{"compound": "PdHfSi", "space_group": "Pnma, orthorhombic", "system": "(0 1 0)-oriented surface, 3.9 Å film", "method": "HSE06", "theoretical E_g [eV]": 0.00}
{"compound": "V3Cr", "space_group": "Fm-3m", "method": "PBEsol", "volume per atom [Å^3/atom]": 12.4}
{"compound": "silver cobalt oxide", "space_group": "R-3m, rhombohedral", "method": "PBEsol", "formation enthalpy [eV atom⁻¹]": -0.86}
{"compound": "In3Ga5Al2As10", "space_group": "Pm", "method": "PBE", "volume per atom [Å^3/atom]": 25.4}
{"compound": "NbTaNa2O6", "space_group": "C2, monoclinic", "method": "PBE", "remark": "doubtful", "electron effective mass m* [m₀]": 2.50}
{"compound": "ordered In0.25Ga0.75S", "space_group": "P3m1, trigonal", "system": "Cl incorporated on the S sublattice (Cl(S)) (site 1 of 4), 25% Cl", "method": "r2SCAN+D3(BJ)", "theoretical HOMO-LUMO gap [eV]": 0.000}
{"compound": "CaPbTe2", "space_group": "R-3m", "system": "(11-20) surface, 9.0 Å film", "method": "PBE", "electron affinity χ [eV]": 3.24}
{"compound": "body-centered cubic tantalum", "system": "(0 0 1)-oriented surface, 21.3 Å film", "method": "AM05", "density of states within about 0.2 eV of the Fermi energy [states/eV per atom]": 1.114}
{"compound": "ordered K0.8Na0.2Cl", "space_group": "C2/m, monoclinic", "method": "PET-OMat-S+D3(BJ) (machine-learned potential)", "volume per atom [Å^3/atom]": 28.8}
{"compound": "ordered Hg0.5Zn0.5Se", "space_group": "P3m1, trigonal", "system": "(11-20)-oriented surface, 4.1 Å film", "method": "PBE", "theoretical lowest direct bandgap [eV]": 2.211}
{"compound": "Zn3Cd2S3Se2", "space_group": "R3m, rhombohedral", "system": "(11-20)-oriented surface, 7.9 Å film", "method": "PBE", "electron affinity χ [eV]": 3.86}
{"compound": "BiSb", "space_group": "R3m", "system": "(11-20) surface, 6.6 Å film", "method": "PET-MAD-S 1.6+D3(BJ) (machine-learned potential)", "surface energy per unit area [J m-2]": 0.72}
{"compound": "TiSiO4", "space_group": "P321", "method": "PBE", "volume per atom [Å^3/atom]": 19.1}
{"compound": "tantalum hemicarbide", "space_group": "R-3m, rhombohedral", "system": "(11-20)-oriented surface, 7.7 Å film", "method": "r2SCAN+SOC", "vacuum work function [eV]": 3.85}
{"compound": "Hf2GeSiO8", "space_group": "I-4m2", "system": "neutral O vacancy (next to 1 Ge), 36-atom cell, from the pure elements", "method": "PBEsol", "energy of formation [eV]": 3.77}
{"compound": "titanium nitride", "system": "film with its surfaces parallel to the (110) planes, about 8 Å thick, with Hf for the outermost Ti", "method": "PBE", "vacuum work function [eV]": 3.64}
{"compound": "Hg5Cd2Te7", "space_group": "R3m, rhombohedral", "system": "In incorporated on the Hg sublattice (In(Hg)) (site 3 of 5), 20% In", "method": "PBEsol", "unit cell dimension a [Å]": 4.653, "mean dopant–neighbour distance over the 4 closest atoms [Å]": 2.885, "change in cell volume per atom [%]": 2.352}
{"compound": "Ti2CN", "space_group": "P4/mmm", "system": "O substituting for N, 10% O", "method": "PBE", "density of states within about 0.4 eV of the Fermi energy [states/eV per atom]": 0.315}
{"compound": "rutile HfO2", "space_group": "P42/mnm", "system": "(110) surface, 13.5 Å film", "method": "LDA", "ionization potential [eV]": 7.66}
{"compound": "ordered MoS1.5Se0.5", "space_group": "P2/m, monoclinic", "method": "MACE-MPA-0+D3(BJ) (machine-learned potential)", "volume per atom [Å^3/atom]": 18.3}
{"compound": "Ti4MgCaO8", "space_group": "Amm2, orthorhombic", "method": "PBEsol", "remark": "doubtful: it includes the strain energy of another functional's geometry", "energy relative to the composition-weighted average of CaTi2O4 and MgTi2O4 in their Cmcm forms [meV/atom]": 10.24}
{"compound": "Al2In4As5P", "space_group": "P1", "method": "PBEsol", "remark": "doubtful: it includes the strain energy of another functional's geometry", "energy relative to the composition-weighted average of In6As5P and Al6As5P in their Cm forms [meV/atom]": 2.968}
{"compound": "Al2MnCu", "space_group": "P4/mmm", "system": "(110) surface, 5.9 Å film", "method": "PBEsol", "density of states within about 0.2 eV of the Fermi energy [states/eV per atom]": 0.570, "spin polarisation near the Fermi level [%]": -35.76, "highest spin moment of any atom [μB]": 2.895}
{"compound": "K2NaAlAs2", "space_group": "Ibam", "system": "(010) surface, 15.1 Å film", "method": "HSE06@PBE", "theoretical E_g [eV]": 1.30}
{"compound": "Bi4S3Se3", "space_group": "C2/m", "system": "sheet, 1 layer", "method": "PBE0@PBE", "ionization potential [eV]": 6.83}
{"compound": "Li2ClF", "space_group": "P4/mmm, tetragonal", "system": "(1 1 0)-oriented surface, 16.5 Å film", "method": "r2SCAN", "electron affinity χ [eV]": 0.78}
{"compound": "AlGa2As3", "space_group": "P3m1, trigonal", "system": "(11-20)-oriented surface, 6.1 Å film", "method": "PBE", "average nearest-neighbor distance [Å]": 2.479, "film thickness (nucleus to nucleus) [Å]": 4.562, "minimum atomic pair distance r_min [Å]": 2.456}
{"compound": "rock-salt lanthanum arsenide", "system": "(0 0 1)-oriented surface, 12.4 Å film", "method": "PBEsol", "remark": "doubtful", "density of states within about 0.2 eV of the Fermi energy [states/eV per atom]": 0.054}
{"compound": "InAl3Sb2As2", "space_group": "Cmm2, orthorhombic", "method": "PBEsol", "hole effective mass m_h* harmonically averaged over directions [m₀]": 0.128}
{"compound": "Al2Ga3InN6", "space_group": "Cm, monoclinic", "method": "PBE", "average bond length from Ga to its 4 closest atoms [Å]": 1.984}
{"compound": "Bi2OS2", "space_group": "P4/nmm, tetragonal", "system": "nanosheet, 2 layers", "method": "PBE+D3(BJ)", "electron affinity χ [eV]": 4.36}
{"compound": "NiPdGeSi", "space_group": "P2_1, monoclinic", "system": "(0 0 1)-oriented surface, 5.6 Å film", "method": "r2SCAN+rVV10", "density of states within about 0.2 eV of the Fermi energy [states/eV per atom]": 0.397}